First-principles data

formula & space group & system & functional & remark & result \\
\hline
HfC & Fm-3m & vacancy-assisted lanthanum migration, substitutional on the Hf site, paired with V_Hf & r²SCAN & - & Q_Bader(La), lowest-energy state 1.37 e; La magnetic moment in the lowest-energy configuration 0 μ_B; ΔV_rel (ground state) 4.7 Å3; shortest La-C distance in the lowest-energy state 2.48 Å; shortest La-Hf distance in the lowest-energy state 3.22 Å \\
Nb4N3 & I4/mmm & vacancy-assisted lanthanum migration, substitutional on the Nb site, paired with V_Nb & r²SCAN & - & Q_Bader(La), lowest-energy state 1.47 e; La magnetic moment in the lowest-energy configuration 0 μ_B; ΔV_rel (ground state) 9.2 Å3; shortest La-N distance in the lowest-energy state 2.33 Å; shortest La-Nb distance in the lowest-energy state 3.00 Å \\
ZrB2 & P6/mmm & vacancy-assisted lanthanum migration, substitutional on the Zr site, paired with V_Zr & r²SCAN & - & Q_Bader(La), lowest-energy state 1.26 e; La magnetic moment in the lowest-energy configuration 0 μ_B; ΔV_rel (ground state) 8.1 Å3; shortest La-B distance in the lowest-energy state 2.59 Å; shortest La-Zr distance in the lowest-energy state 3.10 Å \\
interstitial La in a-SiCN:H with 21 at.% H & - & q = +1, mean over supercells & r²SCAN & the glass is a bond-switching model & Bader charge of La at the migration saddle point 1.88 e; total spin moment at the transition state (TS) of the hop 0.0 μ_B; nearest-neighbor distance of La at the transition state of migration 2.28 Å; E_strain(TS) of the amorphous host, migration 3.93 eV \\